Simulation summary

We ran LDA on Ti3Sn2S5Se5 (space group P3m1) and found that its D(E) averaged from about 0.4 eV below to about 0.4 eV above E_F is 0.303 states/eV per atom.
When Hf₅ZrAuSn intermetallic (space group Pmm2) is calculated with r²SCAN, the D(E) averaged from about 0.4 eV below to about 0.4 eV above E_F is 0.770 states/eV per atom, the maximum zone-centre vibrational frequency of the computational cell is 244.7 cm⁻¹ and the formation energy referenced to the Pm3̄ phases of Zr₆AuSn and Hf₆AuSn is 2.150 meV atom⁻¹.
We ran GGA-PBEsol on Ir3Sn2Pb (space group R32) and found that its D(E) averaged from about 0.4 eV below to about 0.4 eV above E_F is 0.486 states/eV per atom, its arithmetic mean of the Voigt and Reuss shear moduli is 57.01 GPa, its isotropic Young's modulus in the Voigt–Reuss–Hill (VRH) scheme is 153.2 GPa, its maximum zone-centre vibrational frequency of the computational cell is 194.6 cm⁻¹, its formation energy referenced to the P63/mmc phases of IrSn and IrPb is 2.419 meV atom⁻¹ and its ν (Hill average) is 0.343.
We ran HSE on TiPd₄ intermetallic (space group I4/m) and found that its D(E) averaged from about 0.4 eV below to about 0.4 eV above E_F is 0.628 states/eV per atom.
We ran r²SCAN+SOC on ordered LaSc₂In₀.₅Ga₂.₅ (space group I4/mmm) and found that its D(E) averaged from about 0.4 eV below to about 0.4 eV above E_F is 0.544 states/eV per atom and its formation energy referenced to the P4/mmm phases of LaSc₂In₃ and LaSc₂Ga₃ is 13.89 meV atom⁻¹.
We ran GGA-PBEsol on BaZn intermetallic (space group P4/mmm) and found that its D(E) averaged from about 0.4 eV below to about 0.4 eV above E_F is 0.807 states/eV per atom, its direction-averaged ω_p is 5.056 eV, its mean ρ_0 × λ over crystal directions is 13.03 10⁻¹⁶ Ω m² and its energy per atom referenced to the CsCl-type structure is -0.59 meV atom⁻¹.
We ran AM05 on LaZr3Al8 (space group P3m1) and found that its D(E) averaged from about 0.4 eV below to about 0.4 eV above E_F is 0.437 states/eV per atom.
We ran GGA-PBEsol on RhNiMg₂ intermetallic (space group P4/mmm) and found that its D(E) averaged from about 0.4 eV below to about 0.4 eV above E_F is 0.520 states/eV per atom.
When ScAlIr₂ intermetallic (space group P4/mmm) is calculated with GGA-PBEsol, the D(E) averaged from about 0.4 eV below to about 0.4 eV above E_F is 0.186 states/eV per atom, the arithmetic mean of the Voigt and Reuss shear moduli is 99.30 GPa, the isotropic Young's modulus in the Voigt–Reuss–Hill (VRH) scheme is 257.7 GPa, the maximum zone-centre vibrational frequency of the computational cell is 345.4 cm⁻¹, the ν (Hill average) is 0.298 and the v_L (polycrystal) is 5.178 km/s.
When Hg2IrCu3 (space group R-3m) is calculated with HSE, the D(E) averaged from about 0.4 eV below to about 0.4 eV above E_F is 0.282 states/eV per atom and the maximum zone-centre vibrational frequency of the computational cell is 295.1 cm⁻¹.
We ran GGA-PBEsol on calcium scandium tungsten oxide (Ca₂ScWO₆) (space group C2/m) and found that its D(E) averaged from about 0.4 eV below to about 0.4 eV above E_F is 0.360 states/eV per atom, its arithmetic mean of the Voigt and Reuss shear moduli is 79.52 GPa, its isotropic Young's modulus in the Voigt–Reuss–Hill (VRH) scheme is 206.2 GPa, its ν (Hill average) is 0.297, its v_L (polycrystal) is 7.007 km/s and its polycrystalline transverse sound velocity is 3.767 km/s.
When BeAu2GeO4 (space group I-4) is calculated with GGA-PBEsol, the D(E) averaged from about 0.4 eV below to about 0.4 eV above E_F is 0.492 states/eV per atom and the maximum zone-centre vibrational frequency of the computational cell is 770.0 cm⁻¹.